Zn$_5$S$_2$Te$_3$ [I$\bar{4}$m2] | WC | mean electron mass 0.11 m_e
filled β-cristobalite-type CsTaN$_2$ [Fd$\bar{3}$m] | r2SCAN (remark: without LO-TO splitting) | top optical phonon 1124 cm-1
HfTiZnIn [P4mm], +2.4% biaxial strain in the (001) plane | LDA | volume 17.4 Å³/atom
Ag2ZnSiS4 [Pc], +3% biaxial strain in the (010) plane | HSE06 | volume 21.8 Å³/atom